DFT results

Crystal & System & Functional & Remark & Result \\
\hline
amorphous InGaZnO4 (cooled at 270 K/ps) & Zn atom (neighbours O at 1.88, 1.95, 2.02 and 2.17 Å; nearest metal Ga at 2.83 Å), defect-free, quenched sample 1 & r2SCAN meta-GGA & not checked against measurements; a learned potential made the glass & initial-state Zn 1s binding-energy shift (relative to its element's mean in the defect-free film) 0.20 eV \\
non-crystalline SiO$_2$ carrying 4.1 OH per nm² of surface & C atom (in a molecule with no bond to the surface; bonded to 2 H and 2 C; one of 2 alike) of intact adsorbed 3-hexyne, adsorbed at a surface density of 0.69 × 10¹⁴ per cm² & HSE06 ΔSCF on r2SCAN+rVV10 geometries & not checked against measurements; one small patch, and a learned potential made the glass; the surface is metastable, as it has a lower form & core-level C 1s binding-energy shift (relative to C bonded to 2 H and 2 C in gaseous hexyne) -0.14 eV \\
Mo(110) (clean surface) & reaction MoO2(acac)2 → C10H13MoO6* + H* (by C-H scission; MoO2(acac)2 = bis(acetylacetonato)dioxomolybdenum) at a full inhibitor layer of bis(dimethylamino)dimethylsilane (bound by SiMe2(NMe2)2 → SiC6H17N2* + ½ H2; 2.0 per nm²), less one molecule per cell,, 1.54 nm² supercell & r2SCAN+rVV10 & not checked against measurements & transition-state energy (relative to the separated reactants) -5.06 eV; activation barrier (from the adsorbed state) 0.68 eV; shift of the transition-state energy by the inhibitor (inhibited less uninhibited surface, each at its best site) 1.47 eV; reaction energy (from the separated reactants to the adsorbed products) -5.87 eV \\
fluorinated α-Al$_2$O$_3$(0001) with 15.3×10¹⁴ F/cm² & reaction Al(OCH3)2* + F* → Al vacancy + AlF(OCH3)2(g) at a top Al atom (originally bonded to 3 O and 3 F), 1.37 nm² surface cell & r2SCAN+rVV10 & not checked against measurements; a state may be metastable & desorption energy of the etch product 5.40 eV \\
gas-phase dissociation WMe3⁺ → WMe2 + CH3⁺ & - & ωB97M-V//ωB97X-D3(BJ) & not checked against measurements; a ground state's spin is unsure & dissociation energy at 0 K 5.84 eV \\
one Al atom on free-standing graphene with a divacancy whose 4 rim atoms are replaced by O & - & r2SCAN+rVV10 & not checked against measurements & barrier to pass through the sheet from its deepest site 1.61 eV \\
Ru(0001) with one fcc-bound H atom per top-layer Ru atom & O atom (in C2H5O; bonded to C, and to 3 Ru of the surface) of reacted MeCHO (turned into C2H5O (with H from the slab, on Ru)), adsorbed at a surface density of 0.99 × 10¹⁴ per cm² & r2SCAN ΔSCF on r2SCAN+rVV10 geometries & other products may be lower & core-level O 1s binding energy (from the Fermi level, calibrated to one measured line) 531.28 eV \\
Au on N's site in free-standing monolayer h-BN & - & HSE06 hybrid DFT & the conduction band edge is a weakly bound state; such values missed their lab check & transition level below conduction band (+2/+1) 6.54 eV; transition level below conduction band (+1/0) 4.21 eV; transition level below conduction band (0/-1) 0.46 eV \\